Computed values

Calculations on VMnB [P-62m] with DFT-r2SCAN yield an average Bader volume per V atom of 8.5 Å³, an average Bader volume per Mn atom of 10.2 Å³ and an average Bader volume per B atom of 9.5 Å³.

Calculations on Y2FePtC [P4/mmm] with DFT-r2SCAN yield a formation energy from the elements of -0.7 eV/atom.

With r2SCAN+rVV10, we obtain for ZnInAlTeSe3 [P1] a zz component of the Zn electric-field-gradient tensor in its principal axis system of 0.89 ×10²¹ V/m², an asymmetry parameter of the electric field gradient at Zn of 0.60, an abs(CQ) for Zn of 2.61 MHz, a maximum zinc nuclear quadrupole resonance (NQR) frequency of 0.739 MHz, a zz component of the In electric-field-gradient tensor in its principal axis system of -1.53 ×10²¹ V/m² and an asymmetry parameter of the electric field gradient at In of 0.96.

Calculations on AgUBr6 [P-31m] with r2SCAN+rVV10 yield a Pugh ratio (K/G) of 2.27, a longitudinal speed of sound of 1.91 km/s, a transverse sound velocity of 1.01 km/s, an average speed of sound of 1.13 km/s, a characteristic Debye temperature Θ of 105 K and a minimum lattice thermal conductivity of 0.21 W/m-K.

Calculations on Sr8PdAu2 [C2/m] with DFT-r2SCAN yield a Sr 4d projected DOS at the Fermi level (states/eV per Sr atom) of 0.62, a Pd 4d projected DOS at the Fermi level (states/eV per Pd atom) of 0.048 and an Au 5d projected DOS at the Fermi level (states/eV per Au atom) of 0.029.

Calculations on ScPt9Ga2 [P4/mmm] with DFT-r2SCAN yield an average Bader volume per Sc atom of 9.0 Å³, an average Bader volume per Pt atom of 17.0 Å³ and an average Bader volume per Ga atom of 10.4 Å³.

Calculations on Pd6AgAu5 [P2/m] with DFT-r2SCAN yield a reflectivity for light of wavelength 450 nm of 50 %, a reflectivity for light of wavelength 550 nm of 56 %, a reflectivity for light of wavelength 633 nm of 60 % and a reflectivity for light of wavelength 650 nm of 61 %.

Calculations on C8H4Cu3IN8 [C2/m] with r2SCAN+rVV10 yield an average Bader volume per Cu atom of 15.3 Å³, an average Bader volume per C atom of 9.6 Å³, an average Bader volume per N atom of 11.7 Å³, an average Bader volume per H atom of 5.4 Å³ and an average Bader volume per I atom of 35.0 Å³.

Calculations on TiPtZnAl [F-43m] with DFT-r2SCAN yield a volume per atom of 15 Å³/atom.

Calculations on C16H12O5 [P-1] with r2SCAN with spin–orbit coupling yield an electronic band gap at the r2SCAN+SOC level of 1.69 eV.

Calculations on Ba3TaP3O [Pnma] with r2SCAN+rVV10 yield an abs(CQ) for O of 0.195 MHz and a maximum oxygen nuclear quadrupole resonance (NQR) frequency of 0.052 MHz.

With DFT-r2SCAN, we obtain for LaMgCuSn2 [I-4m2] a volume per atom of 24 Å³/atom.